| formula | symmetry | case | method | result |
|---|---|---|---|---|
| monoclinic copper zinc fluoride (CuZn2F6) | P21/c, #14 | - | hybrid DFT (HSE06) | calculated least direct gap 4.72 eV |
| trigonal tantalum aluminum boride (Ta10Al6B) | P-31m, #162 | - | DFT (r2SCAN) | field gradient Vzz (Al) -2.14 ×10²¹ V/m²; field gradient's asymmetry (Al) 0.87; quadrupole coupling size (Al) 7.57 MHz; highest NQR line (Al) 2.05 MHz; field gradient Vzz (B) -0.24 ×10²¹ V/m²; field gradient's asymmetry (B) 0.00 |
| orthorhombic Mg-Rh compound MgRh3 | Imm2, #44 | - | DFT (r2SCAN) | electrons per atom (filled shells, Rh 4d) 8.4; band centre from the Fermi level (filled shells, Rh 4d) -2.77 eV |
| rhombohedral Ti8C5O3 | R-3m, #166 | - | DFT (r2SCAN) | bulk modulus 250 GPa |
| tetragonal manganese cobalt indium nitride (Mn2CoInN) | P4/mmm, #123 | - | DFT (r2SCAN) | bulk modulus 125 GPa |
| monoclinic lithium iron tantalum oxide (Li4FeTaO6) | C2, #5 | - | r2SCAN+U | mean Bader basin volume (Li) 3.0 Å³; mean Bader basin volume (Fe) 7.4 Å³; mean Bader basin volume (Ta) 8.8 Å³; mean Bader basin volume (O) 13.8 Å³ |
| La2Cu3 | Cmcm | - | DFT (r2SCAN) | shear modulus 13.7 GPa; Young's modulus 37.9 GPa; Poisson ratio 0.39; density 6.93 g/cm³; hydrostatic bulk modulus 55.5 GPa; universal anisotropy index 0.38 |
| hexagonal barium manganese arsenide (BaMn3As3) | P63/m, #176 | - | hybrid DFT (HSE06) | calculated band gap 0.0 eV |
| monoclinic Sr-Pt-In compound Sr3PtIn | C2/m, #12 | - | DFT (r2SCAN) | resistivity times mean free path along worst axis 50.6 ×10⁻¹⁶ Ω m² |
| NaBi(CO3)2 | C2/c | - | DFT (r2SCAN) | mean Bader basin volume (Na) 8.9 Å³; mean Bader basin volume (Bi) 17.8 Å³; mean Bader basin volume (C) 3.1 Å³; mean Bader basin volume (O) 15.2 Å³ |
| monoclinic ordered Rb1.5Li0.5NpS3 | C2/m, #12 | - | r2SCAN+rVV10 | calculated least direct gap 1.17 eV; calculated band gap with spin-orbit coupling 0.99 eV |
| tetragonal Mg-Rh-Pd compound Mg2RhPd | P4/mmm, #123 | - | DFT (r2SCAN) | elastic constant (C11) 179 GPa; elastic constant (C12) 84.7 GPa; elastic constant (C13) 85.2 GPa; elastic constant (C33) 179 GPa; elastic constant (C44) 69.9 GPa; elastic constant (C66) 71.7 GPa |
| orthorhombic V-Mn-Ni-Pt compound VMnNiPt | Pmmm, #47 | - | DFT (r2SCAN) | field gradient Vzz (V) -1.07 ×10²¹ V/m²; field gradient's asymmetry (V) 0.25; quadrupole coupling size (V) 1.35 MHz; highest NQR line (V) 0.287 MHz; field gradient Vzz (Mn) 1.54 ×10²¹ V/m²; field gradient's asymmetry (Mn) 0.20 |
| tetragonal manganese protactinium oxide (Mn2PaO6) | I4/mmm, #139 | - | hybrid DFT (HSE06) | calculated band gap 0.0 eV |
| monoclinic Tl4Ni7P6O24 | Cm, #8 | - | r2SCAN+U | electrons per atom (filled shells, P 3p) 1.0; band centre from the valence band top (filled shells, P 3p) -5.76 eV; electrons per atom (filled shells, O 2p) 5.1; band centre from the valence band top (filled shells, O 2p) -3.52 eV |
| rhombohedral Co-Cu compound CoCu | R-3m, #166 | - | DFT (r2SCAN) | magnetic moment 0.9 μB per atom |
| La6IrGa2 | Amm2 | - | DFT (r2SCAN) | mean Bader basin volume (La) 27.0 Å³; mean Bader basin volume (Ir) 34.5 Å³; mean Bader basin volume (Ga) 33.8 Å³ |
| ZrRuGa | P-62m | - | DFT (r2SCAN) | states at the Fermi level 0.72 per eV per atom |
| monoclinic La-Pt-Ga compound La3Pt8Ga3 | C2/m, #12 | - | DFT (r2SCAN) | electrons per atom (filled shells, Ga 4s) 1.2; band centre from the Fermi level (filled shells, Ga 4s) -7.12 eV; electrons per atom (filled shells, Ga 4p) 2.1; band centre from the Fermi level (filled shells, Ga 4p) -3.72 eV |
| trigonal rubidium strontium uranium chloride (RbSrUCl6) | P-31c, #163 | - | r2SCAN+U | formation energy -2.4 eV per atom |
| rhombohedral lithium yttrium thorium sulfide (Li4Y3ThS8) | R-3m, #166 | - | DFT (r2SCAN) | unscreened plasma energy of free electrons 2.34 eV; least unscreened plasma energy over polarisations 2.17 eV; lowest plasmon 0.95 eV; interband onset 1.37 eV; width of clear window above plasmon 0.41 eV; sunlight absorbed by an opaque piece 80 % |
| tetragonal BeSb2O6 | P42/mnm, #136 | - | r2SCAN with spin–orbit coupling | valence spin splitting 0.00 meV; valence spin splitting coefficient α 0.00 eV Å; conduction spin splitting 0.00 meV; conduction spin splitting coefficient α 0.00 eV Å |
| cubic Mg-V-Rh-Ir compound MgVRhIr | F-43m, #216 | - | DFT (r2SCAN) | mean Bader basin volume (Mg) 4.7 Å³; mean Bader basin volume (V) 9.5 Å³; mean Bader basin volume (Rh) 19.0 Å³; mean Bader basin volume (Ir) 22.9 Å³ |
| Rh2Te | Pnma | - | DFT (r2SCAN) | states at the Fermi level 0.26 per eV per atom |
| tetragonal Cu-Ag-Au compound CuAg12Au3 | P4/mmm, #123 | - | DFT (r2SCAN) | plasma frequency 7.90 eV; rms Fermi velocity 12.6 ×10⁵ m/s; resistivity times mean free path 10.3 ×10⁻¹⁶ Ω m²; lowest plasma frequency 7.89 eV; highest plasma frequency 7.92 eV; resistivity times mean free path along best axis 10.1 ×10⁻¹⁶ Ω m² |
| orthorhombic OsOF4 | P212121, #19 | - | r2SCAN+rVV10 | mean Bader charge (Os) 2.79 e; mean Bader charge (O) -0.52 e; mean Bader charge (F) -0.57 e |
| BaPdCuSi | R3m | - | DFT (r2SCAN) | permittivity at 633 nm (ε1) -3.7; permittivity at 633 nm (ε2) 14 |
| trigonal rubidium calcium neptunium chloride (RbCaNpCl6) | P-31c, #163 | - | r2SCAN+U | field gradient Vzz (Rb) -0.31 ×10²¹ V/m²; field gradient's asymmetry (Rb) 0.00; quadrupole coupling size (Rb) 1.01 MHz; highest NQR line (Rb) 0.507 MHz; field gradient Vzz (Ca) 0.44 ×10²¹ V/m²; field gradient's asymmetry (Ca) 0.00 |
| tetragonal Ca-Sn-Bi compound Ca5Sn2Bi | I4/mcm, #140 | tin-119 Mössbauer spectra | DFT (r2SCAN) | isomer shift against CaSnO3 or SnO2 (Sn) 1.85 mm/s; quadrupole splitting (Sn) -1.81 mm/s; field gradient Vzz (Sn) 21.7 ×10²¹ V/m²; field gradient's asymmetry (Sn) 0.24 |
| triclinic C11H16Cu3N6OS3 | P-1, #2 | - | r2SCAN+rVV10 | volume 11 Å³ per atom |
| orthorhombic scandium palladium phosphide (ScPdP) | Pnma, #62 | - | DFT (r2SCAN) | formation energy -1.3 eV per atom |
| trigonal iron tungsten telluride (FeWTe2) | P3m1, #156 | - | hybrid DFT (HSE06) | calculated least direct gap 0.52 eV |